Simulation summary

| compound | space group | case | method | remark | result |
|---|---|---|---|---|---|
| OH-terminated amorphous HfO2 (6.7 OH nm⁻²) | - | reaction C3H7O* + H* → iPrOH at a full inhibitor layer of isopropanol (bound by iPrOH + OH* → C3H7O* + H2O; 5.0 per nm²), 1.19 nm² supercell | transition-state theory on optB88-vdW//r2SCAN+rVV10 | r2SCAN+rVV10 missed its lab check on layers' densities and losses; one patch of a glass that a learned potential made | Arrhenius parameter E_a for the forward rate constant at 250 °C 0.40 eV; 250 °C rate constant in the forward direction, as log10(k/s⁻¹) 9.4; log10 of the back-reaction rate constant in s⁻¹ at 250 °C 9.8; E_a for desorption of the gaseous product (Arrhenius, 250 °C) 0.95 eV; log10 of the desorption rate constant of the gaseous product in s⁻¹ at 250 °C 8.5 |
| bare Mo(110) slab | - | MoCl5 adsorbed on a full inhibitor layer of 1-octanethiol (bound by OctSH → C8H17S* + ½ H2; 5.9 per nm²), less one molecule per cell,, supercell area 1.54 nm², p_gas = 10 Pa | transition-state theory on r2SCAN+rVV10 | not checked against measurements; each molecule is taken to wait as the bound ion; it binds more strongly between the inhibitors; the adsorbed precursor is ionized, so this holds only at about one per cell; the reference layer relaxed to a lower form; with estimated vibrations | log10 of the equilibrium fractional coverage of the molecular (non-dissociated) precursor state at 400 °C, ignoring its reactions -2.1 |
| bond scission of adsorbed Ru(C2H5)F4 that gives RuF4* and C2H5* on the Al-terminated (100) surface of RuAl | - | - | harmonic transition-state theory on RPBE//rev-vdW-DF2 | only an estimate, as no saddle converged | log10(k_f/s⁻¹) at 200 °C -4.1; log10(k_f/s⁻¹) at 300 °C -1.0; log10(k_f/s⁻¹) at 400 °C 1.3; base-10 logarithm of the per-site reverse rate constant in s⁻¹ at 300 °C and unit coverages -2.9 |
| gaseous Ru(MeCp)(NH2)⁻ | - | anion of: amido(methylcyclopentadienyl)ruthenium | ωB97M-V//ωB97X-D3(BJ) | - | spin multiplicity of the ground state 2 |
| AlFI* → AlI* + F* on the Al-terminated Al3Ti(110) surface | - | - | r2SCAN+rVV10//rev-vdW-DF2 | the same calculation in rev-vdW-DF2 missed its lab check | activation barrier relative to the adsorbed reactant 0.66 eV |
| the gas-phase dissociative ionization e⁻ + GaBr3(C2H4) → GaBr3⁺ + C2H4 + 2 e⁻ | - | - | ωB97M-V//ωB97X-D3(BJ) | not checked against measurements | thermodynamic threshold (T = 0 K) 10.79 eV |
| In2O3 with an amorphous structure | - | O atom (bonded to 4 In; 2.81 Å from the defect) at interstitial H (charge +1; as a hydroxyl; nearest metals In at 2.4 Å, In at 2.4 Å, In at 2.8 Å, In at 2.9 Å and In at 3.3 Å) | r2SCAN meta-GGA | not checked against measurements; a learned potential made the glass; without the cell's charged background, about 0.2 eV higher per unit of positive charge; with the core hole its sign may differ | initial-state O 1s core-level binding energy shift relative to the O average in the defect-free film 0.34 eV; ΔE_B(O 1s, initial state) with respect to the same site in the defect-free cell 0.03 eV |
| hexagonal Hf (hafnium) | P6_3/mmc, No. 194 | γ-line for a rigid shift of 1/3[-12-10] on the (10-10) plane, 3% tensile strain normal to the plane, including the work done against the constant normal stress | LDA on r2SCAN geometries | not checked against measurements | unstable stacking fault energy γ_usf with relaxation only normal to the slip plane 234 mJ/m² |
| aqueous species Ti(C6H5O2)(OH)(H2O)4²⁺ | - | octahedral, singlet, ligand bound by 1 phenolic O, protonated at phenolic O; ligand, in any protonation state: catecholate | ωB97M-V/SMD//B3LYP-D4 with no outer waters | - | highest occupied molecular orbital (HOMO) energy -8.719 eV; lowest unoccupied MO energy (orbital may be spatially diffuse) -0.762 eV; ΔG_solv (implicit solvent) -901.9 kJ mol⁻¹; μ about the COM 21.22 D |
| amorphous InGaZnO4 with a surface OH density of 6.9 nm⁻² | - | Cl atom (in Cl4HOSi2; bonded to Si; one of 4 alike) of the adsorbed product of the step O-Si(SiCl3)Cl2* + H2O → O-Si(SiCl3)Cl(OH)* + HCl (earlier: Si2Cl6 binds at O-H and loses Cl as HCl; SiCl3 = trichlorosilyl), surface concentration Γ = 0.86 nm⁻² | r2SCAN on r2SCAN+rVV10 geometries | one small patch, and a learned potential made the glass; the surface is metastable, as it has a lower form; the product may have lower forms | ground-state partial charge on Cl from Bader analysis -0.73 e; final-state Bader charge of Cl, including the core-hole charge 0.03 e; Bader electron gain ΔN of the adsorbate in response to core ionization (overestimates the transferred charge) 0.09; spread of the Cl 2p3/2 initial-state shifts across like atoms (highest minus lowest) 0.28 eV |
| via-interface model of hcp Ru(0001) below and above 11 atomic planes of Ta-terminated rock-salt TaN(111) | - | films in order from the bottom, supercell of 4/3/4 surface cells, strained ≤ 0.3% to match, close-packed rows of each film at 30° then 30° to those of the film below | r2SCAN + Landauer transport | this method missed its lab check on sharp joins of pure metals; an idealized interface | AR 1.67 fΩ m²; average electron reflection coefficient 73.6 %; specific Landauer conductance (per unit area) 0.4397 ×10¹⁵ S/m² |
| HfCp2Me2 adsorbed on amorphous Al2O3 with 7.2 OH per nm² | - | coverage 0.90 per nm², intact | ωB97M-V//r2SCAN+rVV10 | not checked against measurements; one small patch, and a learned potential made the glass; the surface is metastable, as it has a lower form | adsorption energy (negative if bound) -1.12 eV |
| cyclo-CH2CH2CH2CH2CH2CH2CH2CH adsorption structure on Ir(111) | - | - | RPBE//rev-vdW-DF2 | the same calculation in rev-vdW-DF2 missed its lab check | E_f (vs. CH4(g), H2(g)) 7.83 eV |
| AlN(0001), with NH2 on three in four of the top Al atoms and NH3 on the rest | - | C atom (bonded to 3 H and Ga; one of 3 alike) of intact adsorbed GaMe3, coverage 1.00 per nm² | r2SCAN ΔSCF on r2SCAN+rVV10 geometries | not checked against measurements; the slab has an unscreened polarization field | C 1s BE shift relative to C coordinated to 3 H and one Ga in trimethylgallium (TMG) vapor -2.12 eV; initial-state part of the C 1s shift (relative to C bonded to 3 H and Ga in gaseous GaMe3) -1.03 eV; final-state (screening) part of the C 1s shift (relative to C bonded to 3 H and Ga in gaseous GaMe3) -1.09 eV |
| Be and Hf co-doped wurtzite AlN (12.5% and 12.5% of cation sites, respectively) | - | single-domain, fully relaxed Al36Be6Hf6N48 supercell, one special quasi-random structure | DFT (PBEsol) | not checked against measurements | elastic modulus C11 326 GPa; elastic modulus C12 142 GPa; elastic modulus C13 126 GPa; elastic modulus C33 261 GPa; elastic modulus C44 103 GPa |
| vapor-phase ligand metathesis of WF6 with Si2H6 giving WHF5 and SiH3SiH2F | - | - | PBE0-D3(BJ)//ωB97X-D3(BJ) | not checked against measurements | reaction enthalpy ΔH_r (298 K) 59.0 kJ mol⁻¹ |
| interstitial O in an amorphous SiO2 stack with Ru(0001) electrodes on both sides and 1.1 extra O per nm² | - | in the electrode, 3.5 Å from interface 1, 10.5×10¹³ cm⁻² | LAK | one site in one model; not checked against measurements | defect formation energy, E_F set by the metal electrode, μ from the total energy of the O2 molecule 0.87 eV |
| cubic Cu (copper) | Fm-3m, No. 225 | brittle cleavage on a (111) plane containing an interstitial nitrogen layer, nitrogen sheet concentration 4.52/nm², equivalent to 1 in every 4 primitive planar cells, neutral supercell, split at an interlayer distance of 2.06 Å and then relaxed, N on the exposed face | r2SCAN meta-GGA | - | vacuum work function (of the face with N) 5.87 eV |
| tetragonal LaSi2 (lanthanum disilicide) | I4_1/amd, No. 141 | interstitial silicon | RPBE | not checked against measurements | effective formation energy at 300 °C and exact stoichiometry 2.28 eV |
| OH-terminated amorphous TiO2 (4.1 OH nm⁻²) | - | reaction MoCl5 → MoCl4* + Cl* at a full inhibitor layer of acetylacetone (enol) (bound by Hacac + OH* → C5H7O2* + H2O; 2.0 per nm²), supercell area 1.46 nm², p_gas = 10 Pa | transition-state theory on rev-vdW-DF2//r2SCAN+rVV10 | not checked against measurements; from a constrained structure, not a true saddle; in the adsorbed product the ligand only bridges to the surface; one patch of a glass that a learned potential made; the product can fall back, so it assumes a further step that takes 1 s; the top may be a constrained point on the way into the layer; with estimated vibrations | log10 of net reaction events per site per second at 250 °C, disregarding competing reactions -3.3; log10 of net reaction events per site per second at 400 °C, disregarding competing reactions -5.7; log10 of net reaction events per site per second at 550 °C, disregarding competing reactions -7.2 |
| amorphous indium gallium zinc oxide with an atomic ratio of In:Ga:Zn = 4:2:3 | - | O atom (neighbours Ga at 1.91 Å (which has 4 O), Zn at 2.03 Å (4 O), In at 2.11 Å (4 O), In at 2.22 Å (5 O); 2.43 Å from the defect) at an O vacancy (charge +2; the missing O was bonded to 2 In, 1 Ga and 1 Zn; nearest metals In at 2.0 Å, Zn at 2.3 Å, Ga at 2.3 Å, In at 2.7 Å and In at 3.4 Å) | LAK on r2SCAN geometries | such values missed their lab check; a learned potential made the glass; the structure isn't a minimum in HSE06; the sign means little, as η is near 1 | ¹⁷O C_Q 1.33 MHz; EFG asymmetry parameter η 0.94 |
| interstitial H in amorphous In-Ga-Zn oxide (In:Ga:Zn = 1:1:2) | - | 162-atom sample no. 4 | HSE06 hybrid DFT | a learned potential made the glass; not checked against measurements; the RPA puts such levels lower in energy | +1/-1 charge-state transition level measured downward from the CBM (each charge at its preferred site, non-hydride configurations excluded at -1) -0.90 eV; thermodynamic (+1/-1) level measured downwards from the conduction band minimum, with the site optimized separately for each charge state -0.45 eV |
| amorphous oxide of In and Ga in the atomic ratio 1:2 | - | O atom (neighbours Ga at 1.87 Å (which has 3 O), In at 2.17 Å (6 O), In at 2.21 Å (6 O); 2.49 Å from the defect) at an O vacancy (charge +1; the missing O was bonded to 1 In and 2 Ga; nearest metals Ga at 1.8 Å, Ga at 2.0 Å, In at 2.3 Å, In at 3.3 Å and Ga at 3.5 Å) | r2SCAN meta-GGA | not checked against measurements; a learned potential made the glass; it may ionize in a larger cell; this form is never the stable one in HSE06 | ¹⁷O isotropic hyperfine coupling constant -87.0 MHz; ¹⁷O hyperfine tensor eigenvalue closest to zero -74.0 MHz; intermediate-magnitude principal component of the oxygen-17 hyperfine interaction -74.0 MHz; principal ¹⁷O HFCC (largest in magnitude) -114 MHz |
| Σ83 (735)[11-2] symmetric tilt grain boundary in diamond-cubic Si | - | - | HSE06 hybrid DFT | not checked against measurements | GBE (grain boundary energy) 0.867 J m-2 |